First-principles data

fluorine-terminated (101) surface of α-cristobalite SiO₂ with 4.9 F atoms/nm², surface Si atom (bonded to 3 O, and to N of the adsorbate; 1.8 Å below the adsorbate-free surface's top heavy atom) beside reacted ZrCp(NMe2)3 (split into C9H17FN2Zr (with F from the slab, with no bond to the surface) and C2H6N (on Si)), at a coverage of 0.61/nm² by r2SCAN on r2SCAN+rVV10 geometries (remark: other products may be lower) => atoms-in-molecules (AIM) charge on Si in the ground state 3.19 e, Si Bader charge (core-hole state, incl. hole charge) 3.38 e
corundum (aluminum oxide), complex formed by a silicon substitutional on aluminum and a zirconium substitutional on aluminum, charge -2, atom: Si with 3 O at 1.93 Å and 1 Al at 2.37 Å, part of the defect by DFT-r2SCAN => QTAIM atomic charge of Si in the ground state 0.62 e
clean MgO(100) slab, Si atom (bonded to 2 H and 2 N, and to O of the surface) of intact adsorbed SiH2(NHtBu)2, at a coverage of 0.71/nm² by r2SCAN on r2SCAN+rVV10 geometries => atoms-in-molecules (AIM) charge on Si in the ground state 2.97 e, Si Bader charge (core-hole state, incl. hole charge) 2.59 e, Bader electron gain ΔN of the adsorbate in response to core ionization (overestimates the transferred charge) 0.27
4H-SiC (P63mc), Ti on Si's site next to interstitial C, 4H polytype, charge 0, on the Si site with 4 C at 1.88 to 1.89 Å and the C site with 4 Si at 1.89 Å by DFT-r2SCAN => average net Bader charge of 2 silicon atoms at a distance of 2.9 Å from the defect centre 2.74 e, average net Bader charge of 2 carbon atoms at a distance of 3.1 Å from the defect centre -2.71 e, average net Bader charge of 2 silicon atoms at a distance of 3.6 Å from the defect centre 2.73 e, atoms-in-molecules (AIM) charge of one carbon atom 3.7 Å from the defect's center -2.71 e, atoms-in-molecules (AIM) charge of one silicon atom 3.9 Å from the defect's center 2.74 e, atoms-in-molecules (AIM) charge of one silicon atom 4.4 Å from the defect's center 2.73 e
pristine Ir(111), Si atom (in a molecule with no bond to the surface; bonded to 3 Cl and Si; one of 2 alike) of intact adsorbed Si2Cl6, at a coverage of 0.98/nm² by r2SCAN on r2SCAN+rVV10 geometries (remark: at best metastable, as a reacted form is lower; a charge-transfer final state, so the main line may lie higher) => Si Bader charge (core-hole state, incl. hole charge) 1.26 e, Bader electron gain ΔN of the adsorbate in response to core ionization (overestimates the transferred charge) 0.54
Si on Ru's site in amorphous Ru72B28, mean over sites by DFT-r2SCAN (remark: a learned potential made the glass) => Bader charge of Si 0.80 e, Bader volume of Si 9.9 Å^3, magnetic moment of the silicon atom, m(Si) 0 μ_B, dNN of Si 2.28 angstrom
bare m-ZrO₂(-111) surface, Si atom (bonded to 4 O, and to O of the surface) of intact adsorbed Si(OEt)4, at a coverage of 0.75/nm² by r2SCAN on r2SCAN+rVV10 geometries => atoms-in-molecules (AIM) charge on Si in the ground state 3.21 e, Si Bader charge (core-hole state, incl. hole charge) 3.33 e, Bader electron gain ΔN of the adsorbate in response to core ionization (overestimates the transferred charge) 0.28
fluorinated wurtzite ZnO(0001), with 5.6 bridging F per nm², Si atom (in C3H9Si; bonded to 3 C, and to F of the surface) of reacted SiMe3Cl (split into C3H9FSi (with F from the slab, with no bond to the surface) and Cl (on Zn)), coverage 0.92 per nm² by r2SCAN on r2SCAN+rVV10 geometries (remark: the slab has an unscreened polarization field; other products may be lower) => atoms-in-molecules (AIM) charge on Si in the ground state 2.90 e, Si Bader charge (core-hole state, incl. hole charge) 2.12 e, Bader electron gain ΔN of the adsorbate in response to core ionization (overestimates the transferred charge) 0.20